DFT results

compound & space group & functional & result \\
\hline
Rb$_{6}$GeBr$_{8}$ & R$\bar{3}$ & r2SCAN+rVV10 & unsigned quadrupole coupling constant (QCC) of Ge 1.34 MHz; highest NQR transition frequency for Ge 0.223 MHz \\
MnPd$_{5}$Ga & P4/mmm & r2SCAN & unsigned quadrupole coupling constant (QCC) of Ga 6.47 MHz; highest NQR transition frequency for Ga 3.24 MHz \\
NaBa3NbO6 & R-3c & r2SCAN & unsigned quadrupole coupling constant (QCC) of Ba 70.8 MHz; highest NQR transition frequency for Ba 37.4 MHz; V$_{zz}$ at the Nb nucleus -0.171 ×10²¹ V/m²; electric field gradient asymmetry η at the niobium nucleus 0.00; unsigned quadrupole coupling constant (QCC) of Nb 1.33 MHz; highest NQR transition frequency for Nb 0.221 MHz \\
LiSO3Br & C2/m & r2SCAN+rVV10 & unsigned quadrupole coupling constant (QCC) of S 5.49 MHz; highest NQR transition frequency for S 2.79 MHz; V$_{zz}$ at the Br nucleus 77.8 ×10²¹ V/m²; electric field gradient asymmetry η at the bromine nucleus 0.03; unsigned quadrupole coupling constant (QCC) of Br 581 MHz; highest NQR transition frequency for Br 291 MHz \\
SrPu(BO$_{3}$)$_{2}$ & R$\bar{3}$ & r2SCAN+U & unsigned quadrupole coupling constant (QCC) of B 2.59 MHz; highest NQR transition frequency for B 1.30 MHz; V$_{zz}$ at the O nucleus 5.06 ×10²¹ V/m²; electric field gradient asymmetry η at the oxygen nucleus 0.95; unsigned quadrupole coupling constant (QCC) of O 3.13 MHz; highest NQR transition frequency for O 0.835 MHz \\
Ba2SrWN4 & Pmn21 & r2SCAN & unsigned quadrupole coupling constant (QCC) of Sr 28.0 MHz; highest NQR transition frequency for Sr 4.62 MHz; V$_{zz}$ at the W nucleus 16.3 ×10²¹ V/m²; electric field gradient asymmetry η at the tungsten nucleus 0.34 \\
Ti4CuZn & P4/mmm & r2SCAN & unsigned quadrupole coupling constant (QCC) of Zn 4.25 MHz; highest NQR transition frequency for Zn 1.27 MHz \\
C19H11Br2NO & P-1 & r2SCAN+rVV10 & unsigned quadrupole coupling constant (QCC) of N 3.71 MHz; highest NQR transition frequency for N 2.85 MHz \\
Sr$_{2}$Cu$_{6}$Zn$_{3}$ & R$\bar{3}$c & r2SCAN & unsigned quadrupole coupling constant (QCC) of Cu 21.3 MHz; highest NQR transition frequency for Cu 11.6 MHz; V$_{zz}$ at the Zn nucleus 3.84 ×10²¹ V/m²; electric field gradient asymmetry η at the zinc nucleus 0.85; unsigned quadrupole coupling constant (QCC) of Zn 11.3 MHz; highest NQR transition frequency for Zn 3.07 MHz \\
MnScSe$_{3}$ & R$\bar{3}$ & r2SCAN & unsigned quadrupole coupling constant (QCC) of Sc 0.538 MHz; highest NQR transition frequency for Sc 0.115 MHz; V$_{zz}$ at the Se nucleus -13.4 ×10²¹ V/m²; electric field gradient asymmetry η at the selenium nucleus 0.61 \\
Ca$_{2}$CuNiN$_{2}$ & Pmmm & r2SCAN & unsigned quadrupole coupling constant (QCC) of Cu 54.2 MHz; highest NQR transition frequency for Cu 27.3 MHz; V$_{zz}$ at the Ni nucleus -3.03 ×10²¹ V/m²; electric field gradient asymmetry η at the nickel nucleus 0.28; unsigned quadrupole coupling constant (QCC) of Ni 11.9 MHz; highest NQR transition frequency for Ni 6.01 MHz \\
Mg$_{3}$InBi & P$\bar{1}$ & r2SCAN+rVV10 & unsigned quadrupole coupling constant (QCC) of Bi 205 MHz; highest NQR transition frequency for Bi 33.8 MHz \\
La$_{2}$ScIr$_{4}$Ge$_{3}$ & P$\bar{4}$m2 & r2SCAN & unsigned quadrupole coupling constant (QCC) of Sc 7.35 MHz; highest NQR transition frequency for Sc 1.57 MHz \\
Np$_{2}$O$_{2}$BrCl & P4mm & r2SCAN+U & unsigned quadrupole coupling constant (QCC) of Br 6.81 MHz; highest NQR transition frequency for Br 3.81 MHz; V$_{zz}$ at the Cl nucleus -2.27 ×10²¹ V/m²; electric field gradient asymmetry η at the chlorine nucleus 0.04; unsigned quadrupole coupling constant (QCC) of Cl 4.48 MHz; highest NQR transition frequency for Cl 2.24 MHz \\
ZnMo2O4 & Fd-3m & r2SCAN+U & unsigned quadrupole coupling constant (QCC) of Mo 0.451 MHz; highest NQR transition frequency for Mo 0.132 MHz; V$_{zz}$ at the O nucleus 3.00 ×10²¹ V/m²; electric field gradient asymmetry η at the oxygen nucleus 0.05; unsigned quadrupole coupling constant (QCC) of O 1.86 MHz; highest NQR transition frequency for O 0.557 MHz \\
La$_{2}$Ir$_{4}$InSb$_{3}$ & P$\bar{4}$m2 & r2SCAN & unsigned quadrupole coupling constant (QCC) of In 182 MHz; highest NQR transition frequency for In 30.3 MHz \\
CdH$_{2}$SCl$_{2}$ & Cmc2$_{1}$ & r2SCAN+rVV10 & unsigned quadrupole coupling constant (QCC) of Cl 16.0 MHz; highest NQR transition frequency for Cl 8.15 MHz \\
orthorhombic perovskite KMnF$_{3}$ & Pnma & r2SCAN+U & unsigned quadrupole coupling constant (QCC) of Mn 1.37 MHz; highest NQR transition frequency for Mn 0.375 MHz \\
LaNiRhSnP & P4/nmm & r2SCAN & unsigned quadrupole coupling constant (QCC) of Ni 4.76 MHz; highest NQR transition frequency for Ni 2.38 MHz; V$_{zz}$ at the Rh nucleus -4.36 ×10²¹ V/m²; electric field gradient asymmetry η at the rhodium nucleus 0.00; V$_{zz}$ at the Sn nucleus -11.3 ×10²¹ V/m²; electric field gradient asymmetry η at the tin nucleus 0.00 \\
La$_{3}$Al$_{5}$S$_{12}$ & Ia$\bar{3}$d & r2SCAN & unsigned quadrupole coupling constant (QCC) of S 10.5 MHz; highest NQR transition frequency for S 5.60 MHz \\
LaAu$_{2}$GaAl & P4/nmm & r2SCAN & unsigned quadrupole coupling constant (QCC) of Ga 2.05 MHz; highest NQR transition frequency for Ga 1.03 MHz; V$_{zz}$ at the Al nucleus -0.72 ×10²¹ V/m²; electric field gradient asymmetry η at the aluminum nucleus 0.00; unsigned quadrupole coupling constant (QCC) of Al 2.54 MHz; highest NQR transition frequency for Al 0.763 MHz \\
GaSbCl6 & P21/c & r2SCAN+rVV10 & unsigned quadrupole coupling constant (QCC) of Sb 418 MHz; highest NQR transition frequency for Sb 111 MHz \\
ScCrPoO$_{6}$ & P$\bar{3}$1c & r2SCAN & unsigned quadrupole coupling constant (QCC) of Cr 2.35 MHz; highest NQR transition frequency for Cr 1.18 MHz; V$_{zz}$ at the Po nucleus 10.6 ×10²¹ V/m²; electric field gradient asymmetry η at the polonium nucleus 0.20; V$_{zz}$ at the O nucleus 10.1 ×10²¹ V/m²; electric field gradient asymmetry η at the oxygen nucleus 0.92 \\
MgTa$_{2}$Ru$_{5}$B$_{2}$ & P4/mbm & r2SCAN & unsigned quadrupole coupling constant (QCC) of Ta 278 MHz; highest NQR transition frequency for Ta 54.4 MHz; V$_{zz}$ at the B nucleus 0.29 ×10²¹ V/m²; electric field gradient asymmetry η at the boron nucleus 0.21; unsigned quadrupole coupling constant (QCC) of B 0.282 MHz; highest NQR transition frequency for B 0.142 MHz \\